At the HSE06 level, tetragonal LaFeSnN (P4/nmm) shows a largest local spin magnetic moment μ_spin of 2.821 μB.
According to PBEsol, the neutral point defect Ti_{Mo} (next to 8 Mo) in tetragonal TiTa2Mo5 (I4/mmm) (32-atom simulation cell) has an electronic density of states near the Fermi level (within about 0.4 eV) of 0.872 states/eV per atom.
According to PBEsol, the point defect Ga_{Sn} (next to 8 In and 4 Sn) in tetragonal In4Sn5 (I4/mmm) (1 out of 15) (remark: doubtful) has an electronic density of states near the Fermi level (within about 0.4 eV) of 0.460 states/eV per atom.
At the PBEsol+SOC level, the point defect Mn_{Si} (site 2 of 5) in 15R-silicon carbide (1 out of 20) shows a total spin magnetic moment of the cell of 3.003 μB, a largest local spin magnetic moment μ_spin of 2.732 μB and a maximum on-site orbital magnetic moment (absolute value) of 0.001 μB.
According to PBEsol, a freestanding sheet of monoclinic PtNb2S4Se2 (C2/m) (1 layer thick) has an electronic density of states near the Fermi level (within about 0.2 eV) of 0.189 states/eV per atom.
At the vdW-DF-cx level, SnC7 (P-43m) shows a ΔEf of 1.30 eV/atom.
At the PET-OMat-S (machine-learned potential) level, rhombohedral CsRb2Ag3P2 (R-3m) shows a ΔEf of -0.34 eV/atom.
According to PBEsol, rhombohedral YTiO3 (R3c) has a ρ of 5.238 g/cm3, a nearest-neighbor distance averaged over all atoms of 2.040 Å, a cell parameter a of 5.432 Å, a c of 13.75 Å, an avg. distance from Ti to its 6 NNs of 2.027 Å and an avg. distance from Y to its 6 NNs of 2.294 Å.